compound; symmetry; system; theory; result
indium aluminum nitride (InAl₂N₃); Cm; (010) in-plane biaxial strain of -1.2%; MACE-MPA-0 (machine-learned potential); mean atomic volume 12.0 Å³ per atom
barium titanium tin oxide (Ba₂TiSnO₆); P4/mmm; +1% strain applied along the [001] axis; DFT-r2SCAN; electron effective mass m* 0.39 m₀